DFT results

r2SCAN predicts that the (11$\bar{2}$0) surface plane of ordered Hg$_{0.4}$Zn$_{0.6}$S (R3m, #160) (7.8 Å thick) has a surface energy of 0.31 J/m².
PBE predicts that silicon-site indium in ordered Sn$_{0.25}$Si$_{0.25}$Ge$_{0.5}$ (R3m, #160) (1 of 7 replaced) has a lattice constant a of 4.192 Å, a lattice constant c of 20.71 Å, a mean distance from the doped site to its 4 nearest neighbours of 2.662 Å and a change in volume per atom of 1.658 %.
PBE+D3(BJ) predicts that neutral oxygen in an interstitial position in 1T'-tantalum ditelluride (in the tellurium-rich limit, using a cell of 27 atoms) has a formation energy of -0.92 eV.
LDA gives the (110) surface plane of β-tin (6.3 Å thick) (remark: doubtful) a density of states within about 0.2 eV of the Fermi level of 0.913 states/eV per atom.
HSE06@PBE predicts that oxygen-site nitrogen (10-fold site) in ordered Hf$_{0.5}$Zr$_{0.5}$O$_{2}$ (P$\bar{4}$m2, #115) (N doping level: 12.5%) has a computed gap between filled and empty levels of 1.859 eV, a net spin moment of the cell of 1 μB and a largest spin moment on one atom of 0.265 μB.
PBE gives the (11-20) surface of MoP (P-6m2) (11.2 Å film) (remark: doubtful: it includes the strain energy of another functional's geometry) a surface energy of 2.39 J/m².
PBEsol gives the (0001) surface plane of α-quartz-type beryllium fluoride (10.4 Å thick) an ionization potential of 9.62 eV.
MS2 predicts that the (11$\bar{2}$0) surface plane of Al$_{2}$GaNP$_{2}$ (P3m1, #156) (5.5 Å thick) has an ionization potential of 5.51 eV.